## the gas-phase dissociative electron attachment e⁻ + MoCp2Br → MoCpBr + Cp⁻
r2SCAN-D4//ωB97X-D3(BJ) results
remark: not checked against measurements
0 K thermochemical limit for the reaction: 1.80 eV

## O vacancy in amorphous Ga–Zn–O with a cation ratio Ga:Zn of 1:1, mean over samples, Fermi level at the conduction band minimum, against ½O2
HSE results
remark: a learned potential made the glass; not checked against measurements
formation energy E^f[X^q] of the lowest-energy site, q = +2: 3.08 eV
formation energy E^f[X^q] of the lowest-energy site, q = 0: 2.91 eV

## InGaZnO4 in the amorphous state, O atom (neighbours Ga at 1.82 Å (which has 4 O), Zn at 2.01 Å (4 O), In at 2.06 Å (4 O); 2.95 Å from the defect) at an O vacancy (charge +1; the missing O was bonded to 3 In and 1 Ga; nearest metals In at 2.1 Å, In at 2.2 Å, In at 2.3 Å, Ga at 2.3 Å and Ga at 3.3 Å)
r²SCAN results
remark: not checked against measurements; a learned potential made the glass; it may ionize in a larger cell; this form is never the stable one in HSE06
A_iso(¹⁷O): -34.0 MHz
smallest-magnitude principal value of the ¹⁷O hyperfine tensor: -25.9 MHz
oxygen-17 principal hyperfine parameter A of intermediate magnitude: -26.1 MHz
principal ¹⁷O HFCC (largest in magnitude): -49.9 MHz

## amorphous oxide with a metal composition of In:Ga:Zn = 10:1:1, In atom (neighbours O at 2.05, 2.05, 2.11, 2.28 and 2.31 Å; nearest metal Zn at 3.06 Å; 2.58 Å from the defect) at an O vacancy (charge +2; the missing O was bonded to 2 In and 1 Zn; nearest metals In at 2.1 Å, Zn at 2.2 Å, In at 2.6 Å, In at 3.3 Å and In at 3.4 Å)
LAK ΔSCF on r2SCAN geometries results
remark: not checked against measurements; a learned potential made the glass; without the cell's charged background, about 0.2 eV higher per unit of positive charge
ΔBE(In 3d) relative to the In mean in the defect-free film: 0.16 eV

## Ir5/Cu(100), unreacted with the surface
RPBE results
remark: the same calculation in r2SCAN+rVV10 missed its lab check; a larger cell may hold a lower, longer shape
energy of the heaped or upright form less the flat-lying form: 0.42 eV

## activated complex through which SiHCl3 and SiH2I2 exchange ligands in the gas phase to form SiHCl2I and SiH2ClI, singlet path
ωB97X-D3(BJ) results
imaginary frequency magnitude: 115 cm⁻¹
q_Hirshfeld (first reactant fragment): -0.18 e

## SiO2/4H-SiC (polar faces), Si atom (bonded to 4 C at 1.81 to 1.92 Å; bonded to the added C; 3.0 Å into the 4H-SiC from the interface at the Si face (0001) of 4H-SiC) at interstitial C (charge -1; spin moment 1 μB; 3.1 Å into the 4H-SiC from the interface at the Si face (0001) of 4H-SiC) in a stack
r2SCAN ΔSCF on HSE06 geometries results
remark: atoms' shifts narrowly missed their lab check; one small model of the interface; the mean of any spin-split line; the frozen core made Si's shifts 12% too large in test molecules
defect-induced shift in the Si 2p binding energy of the same atom: -0.64 eV

## amorphous indium gallium oxide with an atomic In:Ga ratio of 3:1, Ga atom (bonded to 4 O; 3.94 Å from the defect) at an O vacancy holding one H (charge +1; as H on metal; the missing O was bonded to 4 In; nearest metals In at 2.0 Å, In at 2.4 Å, In at 2.5 Å, In at 2.6 Å and In at 3.2 Å)
r²SCAN results
remark: not checked against measurements; a learned potential made the glass; without the cell's charged background, about 0.2 eV higher per unit of positive charge; with the core hole its sign may differ
initial-state chemical shift of the Ga 1s binding energy from its mean in the defect-free film: -0.09 eV
ΔEB(Ga 1s, initial state) with respect to the same site in the defect-free cell: 0.00 eV

## beta-Si3N4, complex of C substituting for Si and a H interstitial defect (C_Si–H_i), net spin 1 μB at charge -2 and 0 μB at charge -3, in a metastable form at charge -2
DD-r2SCAN results
remark: one charge is never the lowest (negative U); such values missed their lab check
vertical photoionization energy for electron emission from charge state -3: 4.73 eV
Eem for hole capture at q = -3 (vertical, if radiative): 2.22 eV

## amorphous SiO2 of low density, one H2O molecule, at one cell's lowest site, centred 2.82 Å from the nearest atom of the undisturbed glass, closest contact H to O 2.32 Å
r2SCAN on r2SCAN+rVV10 geometries results
remark: not checked against measurements; the glass is a bond-switching model
solution energy E_sol (gas-phase reference, negative = bound): -0.31 eV

## RuSi (space group Pm-3m, #221), missing Si atom (v_Si)
PBEsol + dilute-defect thermodynamics results
remark: the same calculation in r2SCAN missed its lab check on diffusion in compounds
effective formation energy at 300 °C in the stoichiometric crystal: 0.84 eV
E_f^eff (300 °C, 0.2 at.% excess Ru): 0.00 eV
E_f^eff (300 °C, 0.2 at.% excess Si): 1.68 eV

## gas-phase dissociation GaMe(NH3) → GaMe + NH3
r2SCAN-D4//ωB97X-D3(BJ) results
remark: not checked against measurements
bond cleavage energy at 0 K: 0.36 eV

## aqueous-phase Al–N bond scission in the AlN cluster model Al(OH)2(H2O)-NHAl(OH)2(H2O) by HO2⁻ without O–O cleavage in the anion, 3 further explicit waters, etchant at 1 mol/L, a path on which the metal first binds the new group
LC-ωPBE-D3(BJ)/SMD//B3LYP-D4 results
remark: this method missed its lab check; the metal has fewer neighbors than in many solids, so may react far more easily than its film; the metal may hold too few waters; ωB97M-V's barriers on metals are below measured ones; forms with a further bridge, which can be much lower, were left out
Gibbs free energy barrier at 25 °C (largest rise from the reactants or any preceding minimum): 72.1 kJ/mol
log10 of the Eyring rate constant per bond (s⁻¹) at 25 °C and 1 M etchant: 0.2

## Ru(CO)(PH3)⁺ → CO⁺ + Ru(PH3) (gas phase)
ωB97M-V//ωB97X-D3(BJ) results
remark: not checked against measurements; a species has a lower, rearranged form
0 K dissociation energy: 9.58 eV

## the gas-phase silylation MoHCp(CO)3 + SiH4 → Mo(SiH3)Cp(CO)3 + H2
transition-state theory with Eckart tunneling on ωB97M-V//ωB97X-D3(BJ) results
remark: not checked against measurements; part of the path wasn't followed, so the barrier may be higher
decadic logarithm of the reaction rate constant in cm³ per molecule per second at 100 °C in the high-pressure limit: -40.0
decadic logarithm of the reaction rate constant in cm³ per molecule per second at 200 °C in the high-pressure limit: -34.2
decadic logarithm of the reaction rate constant in cm³ per molecule per second at 300 °C in the high-pressure limit: -30.4
decadic logarithm of the reaction rate constant in cm³ per molecule per second at 400 °C in the high-pressure limit: -27.6

## gaseous PH2(NMe2), name: (dimethylamino)phosphine
binary-encounter-Bethe (BEB) theory on Hartree-Fock orbitals with an ωB97M-V threshold results
remark: not checked against measurements
total electron-impact ionization cross section at 70 eV: 11.9 Å²
total electron-impact ionization cross section at 100 eV: 11.5 Å²
total electron-impact ionization cross section at 200 eV: 8.99 Å²
total electron-impact ionization cross section at 500 eV: 5.20 Å²
total electron-impact ionization cross section at 1000 eV: 3.13 Å²

## a free-standing (101) film of 6 cation layers cut from tetragonal (P42/nmc) HfO2, indexed on a 3.6 × 3.6 × 5.2 Å cell, bare, doped with 1 Zr for Hf per 45 Å² cell, dopants in the second cation layer
PBEsol on r2SCAN+rVV10 geometries results
remark: not checked against measurements; the doped film is only metastable
solution energy (taking up monoclinic ZrO2 and giving off monoclinic HfO2): -0.045 eV per Zr
vacuum-level offset of the doped film minus that of the undoped film (dopant-side face relative to the opposite face): 0.00 eV

## inward transport of nitrogen atoms at the (0001)-oriented ruthenium surface, the most weakly bound atom of an adsorbed layer of 10.5 N atoms/nm² (6 per cell), with the others left on the surface, from its most stable site up to 2.15 Å deep to that 2.15 to 4.3 Å deep
rev-vdW-DF2 + harmonic transition-state theory results
remark: not checked against measurements
log₁₀ rate constant (s⁻¹) at 200 °C: -4.4
log₁₀ rate constant (s⁻¹) at 300 °C: -1.3
log₁₀ rate constant (s⁻¹) at 400 °C: 0.8

## SiH3Cl adsorbed on the Mo(111) surface
rev-vdW-DF2 results
remark: this method missed its lab check; some starts fell apart, so it may be short-lived
chemisorption or physisorption energy (negative if bound): -1.93 eV
formation energy E_f with respect to gaseous SiH4, HCl and H2: -2.68 eV

## amorphous SiO2 with an orthorhombic Hf0.5Zr0.5O2(100) overlayer, model's 18 O atoms bonded to two Hf and one Zr in the orthorhombic Hf0.5Zr0.5O2 in a stack
PBEsol on HSE06 geometries results
remark: atoms' shifts narrowly missed their lab check; one small model of the interface; the alloy is an ordered stand-in
mean initial-state O 1s binding-energy shift (relative to the mean line inside the orthorhombic Hf0.5Zr0.5O2): -0.16 eV
lowest initial-state O 1s binding-energy shift (relative to the mean line inside the orthorhombic Hf0.5Zr0.5O2): -0.51 eV
highest initial-state O 1s binding-energy shift (relative to the mean line inside the orthorhombic Hf0.5Zr0.5O2): 0.05 eV

## c-[C(CCH)CCCHCH]* → CHCC(C)CHCHC* on Ir(211)
harmonic transition-state theory on rev-vdW-DF2 results
remark: this method missed its lab check on barriers
log10 kf(200 °C) in s⁻¹: 3.5
log10 kf(300 °C) in s⁻¹: 5.2
log10 kf(400 °C) in s⁻¹: 6.4
common logarithm of the rate constant of the back reaction in s⁻¹ at 300 °C: 1.9

## amorphous indium zinc oxide with an atomic In:Zn ratio of 1:1, In atom (bonded to 6 O; 3.43 Å from the defect) at interstitial H (charge -1; as a hydroxyl; nearest metals In at 2.7 Å, In at 2.7 Å, In at 2.9 Å, In at 3.1 Å and Zn at 3.1 Å)
r²SCAN results
remark: not checked against measurements; a learned potential made the glass; it may ionize in a larger cell; metals trap two of the electrons, and in HSE06 such forms are almost never as stable as charge +1; includes a lasting rearrangement of the glass; without the cell's charged background, about 0.2 eV higher per unit of positive charge; with the core hole its sign may differ
initial-state chemical shift of the In 1s binding energy from its mean in the defect-free film: -0.48 eV
ΔEB(In 1s, initial state) with respect to the same site in the defect-free cell: -0.10 eV

## Si0.5Ge0.5(100), with OH on each dimer's Si and H on its Ge, on alternate sides of the row, (dimethylamino)trimethylsilane adsorbed, 1.22 nm² cell
transition-state theory on r2SCAN+rVV10 results
remark: not checked against measurements; one random arrangement of the alloy
Arrhenius desorption activation energy of the intact molecule at 250 °C: 0.77 eV
log10 of the frequency factor for molecular desorption in s⁻¹ at 250 °C: 18.0
decadic logarithm of the molecular desorption rate constant in s⁻¹ at 150 °C: 8.9
decadic logarithm of the molecular desorption rate constant in s⁻¹ at 250 °C: 10.6
decadic logarithm of the molecular desorption rate constant in s⁻¹ at 350 °C: 11.8
decadic logarithm of the molecular desorption rate constant in s⁻¹ at 450 °C: 12.6

## isolated neutral B–K atom pair, lowest electronic state found, relative to the separate atoms
scalar-relativistic MP2 results
remark: not checked against measurements
interatomic potential at 0.3 Å: 994.8 eV
interatomic potential at 0.35 Å: 691.0 eV
interatomic potential at 0.4 Å: 497.2 eV
interatomic potential at 0.45 Å: 370.7 eV
interatomic potential at 0.5 Å: 286.0 eV
interatomic potential at 0.6 Å: 181.5 eV